First-principles data

PBE0-D3(BJ)/SMD//B3LYP-D4 gives the aqueous cleavage of the Y-O bond of Y(OH)2(H2O)-OY(OH)2(H2O) (a cluster model of Y2O3) by HF2⁻ (3 further explicit waters, etchant at 1 mol/L, a path on which the metal first binds the new group) (remark: this method missed its lab check; the metal has fewer neighbors than in many solids, so may react far more easily than its film; the metal may hold too few waters; ωB97M-V's barriers on metals are below measured ones; forms with a further bridge, which can be much lower, were left out) a Gibbs energy barrier at 25 °C (largest rise from the reactants or any minimum reached first) of 37.1 kJ/mol and a log10 of the Eyring rate per bond in s⁻¹ (25 °C, 1 mol/L of etchant) of 6.3. LC-ωPBE-D3(BJ)/SMD//B3LYP-D4 gives the aqueous-phase reaction of HF with SiH2(SiH3)-SiH3 (Si cluster model) that breaks the Si-Si bond (no further explicit waters, etchant at 1 mol/L, direct path with no adduct) (remark: this method missed its lab check) a Gibbs energy barrier at 25 °C (largest rise from the reactants or any minimum reached first) of 191.7 kJ/mol and a log10 of the Eyring rate per bond in s⁻¹ (25 °C, 1 mol/L of etchant) of -20.8. ωB97M-V/SMD//B3LYP-D4 predicts that the aqueous cleavage of the Si-O bond of Si(CH3)-O at a corner of the cage Si4O6, whose other corners bear H (a cluster model of a low-k organosilicate) by acid hydrolysis with H3O⁺ (3 additional explicit water molecules, 1 M etchant, associative pathway, not the lowest path found) (remark: this method missed its lab check; probably too high, as the hydronium must stay beside the bond) has a Gibbs energy barrier at 25 °C (largest rise from the reactants or any minimum reached first) of 84.8 kJ/mol. ωB97M-V/C-PCM//B3LYP-D4 predicts that Si-N bond breaking by H2O (aqueous, Si3N4 cluster model Si(NH2)3-NHSiH3) (in neat water with 3 additional explicit waters, associative route) (remark: this method missed its lab check; ωB97M-V's Si-N barriers are far below those from measured etch rates) has a Gibbs energy barrier at 25 °C (largest rise from the reactants or any minimum reached first) of 80.5 kJ/mol and a log10 of the Eyring rate per bond in s⁻¹ (25 °C, in pure water) of -1.3.